Computed values

r2SCAN+U run on Ra2CrUO6 [Fm-3m, cubic] finished: average electron effective mass = 2.30 mₑ
r²SCAN run on WNi2 [Immm] (remark: metallic, and in good metals electrons carry most of the heat) finished: Wiedemann–Franz electronic thermal conductivity at 300 K = 48 W/(m·K), B/G = 2.46, longitudinal elastic wave velocity (v_l) = 5.57 km s⁻¹, transverse sound velocity = 2.86 km s⁻¹, v_m = 3.20 km s⁻¹, Θ_D = 415 K, amorphous limit of the lattice thermal conductivity = 1.2 W/(m·K)
r²SCAN run on Hf3RhIrCuAl3 [P-6, hexagonal] finished: unscreened Drude plasma energy = 3.42 eV, minimum unscreened plasma energy over polarizations = 1.39 eV, energy of the lowest plasmon mode = 17.29 eV, plasmonic FOM (−Re ε/Im ε) at 633 nm = 0.05, solar absorptance at zero transmittance = 41 %, daylight transmission at 10 nm thickness = 20 %
r²SCAN run on FePd3Al4 [P4/mmm, tetragonal] (remark: metallic, and in good metals electrons carry most of the heat) finished: B/G = 2.19, longitudinal elastic wave velocity (v_l) = 5.89 km s⁻¹, transverse sound velocity = 3.13 km s⁻¹, v_m = 3.50 km s⁻¹, Θ_D = 436 K, amorphous limit of the lattice thermal conductivity = 1.2 W/(m·K)
r²SCAN run on Ca2Pt3AuAl4 [P-4m2, tetragonal] finished: bulk modulus K = 107 GPa
r²SCAN run on Rb2C2 [Pnma, orthorhombic] finished: average electron effective mass = 2.00 mₑ
r²SCAN run on CuMnFeS4 [P4122, tetragonal] finished: logarithmic derivative of the magnetic moment with respect to volume = 0.67, bulk modulus B = 87.1 GPa
r²SCAN run on UFe2Al10 [Cmcm, orthorhombic] finished: U-6d N(E_F) per eV per U atom = 0.30, U-5f N(E_F) per eV per U atom = 1.85, Fe-3d N(E_F) per eV per Fe atom = 0.85, Al-3p N(E_F) per eV per Al atom = 0.14
r²SCAN run on Ca2Mg3Au2 [C2/m, monoclinic] finished: shear modulus G = 24.2 GPa, Young's modulus E = 62.4 GPa, lateral contraction ratio ν = 0.29, D_calc = 5.46 g/cm3, bulk modulus B = 48.4 GPa, universal elastic anisotropy (A_U) = 0.75
r2SCAN+rVV10 run on Y8As3Te4Se [R-3m, rhombohedral] finished: Y-4d N(E_F) per eV per Y atom = 0.55, As-4s N(E_F) per eV per As atom = 0.005, As-4p N(E_F) per eV per As atom = 0.053, Te-5s N(E_F) per eV per Te atom = 0.004, Te-5p N(E_F) per eV per Te atom = 0.073, Se-4p N(E_F) per eV per Se atom = 0.045
r2SCAN+rVV10 run on Si2Se3S [Cm] finished: hole mass along the b-axis = 1.2 mₑ, effective mass of holes at 2° to the c-axis = 1.3 mₑ, m* of holes at 2° from the normal to (100) = 4.9 mₑ
r2SCAN+U run on BaNdMn2O5 [P4/mmm, tetragonal] finished: spectral position of the reflectivity minimum = 730 nm, R_min at the reflectivity dip = 6 %
r2SCAN+rVV10 run on K2HgS2 [Pbcm, orthorhombic] finished: C11 = 41.3 GPa, C12 = 20.0 GPa, C13 = 11.1 GPa, C22 = 49.3 GPa, C23 = 11.4 GPa, C33 = 22.0 GPa
r²SCAN run on ScZr2Rh5 [Pbam, orthorhombic] finished: ε″ (interband, 3 eV) = 20, ε″ (interband, 5 eV) = 14
r2SCAN+rVV10 run on CdInF3 [C2/m, monoclinic] finished: mean Cd Bader volume = 14.2 Å³, mean In Bader volume = 25.9 Å³, mean F Bader volume = 13.9 Å³
r2SCAN+U run on Fe2Nb2O7 [C2/m, monoclinic] finished: average QTAIM charge of Fe = 1.53 e, average QTAIM charge of Nb = 2.79 e, average QTAIM charge of O = -1.23 e